Calculated properties

Calculations on an extra Li atom in organosilicate glass (SiCOH) with one methyl group to three Si (in the +1 charge state, mean over the most stable site of each cell) with r2SCAN meta-GGA (remark: this method missed its lab check; the glass is a bond-switching model) yield a nearest-neighbour distance from Li of 1.96 Å.

Calculations on one Li interstitial in porous carbon-doped oxide (SiCOH) with a methyl-to-Si ratio of 2/3 (in the +1 charge state, mean over the most stable site of each cell) with r2SCAN meta-GGA (remark: this method missed its lab check; the glass is a bond-switching model) yield a nearest-neighbour distance from Li of 1.95 Å.

With r2SCAN meta-GGA, we obtain for amorphous MgAl$_2$O$_4$ with one added Li atom (in the +1 charge state, mean over the most stable site of each cell) (remark: this method missed its lab check; a learned potential made the glass) a nearest-neighbour distance from Li of 1.94 Å.

Calculations on Li on an interstitial site at the Shockley partial with a 30° angle between Burgers vector and dislocation line in germanium (Ge) (space group Fd$\bar{3}$m, no. 227) (Burgers vector 1/6⟨112⟩, line along ⟨110⟩, glide plane (111), core structure: glide set, with its core atoms paired along the line, one defect per 16.1 Å of line) with r2SCAN meta-GGA yield a nearest-neighbour distance of Li in the bulk, charge state +1 of 2.54 Å and a Löwdin atomic charge on Li in the bulk (q = +1) of 0.75 e.

Calculations on one excess Li atom in hydrogenated a-Si with 10% H (in the +1 charge state, mean over the most stable site of each cell) with r2SCAN meta-GGA (remark: this method missed its lab check; a learned potential made the glass) yield a nearest-neighbour distance from Li of 1.96 Å.

Calculations on an extra Li atom in amorphous La2Si2O7 (charge +1, mean over cells' lowest sites) with r2SCAN meta-GGA (remark: this method missed its lab check; a learned potential made the glass) yield a nearest-neighbour distance from Li of 1.88 Å.